Calculated properties

| compound | system | method | remark | energy relative to the polar form [meV per 4-atom cell] |
|---|---|---|---|---|
| SnS-structured monolayer SnTe | at -2% strain along the zigzag axis with the other axis held, in a form that is relaxed from a start with the two planes slid opposite ways, and the metals close together between the chalcogens, on the polar form's lattice | LDA | not checked against measurements; it has no polar well | 206.25 |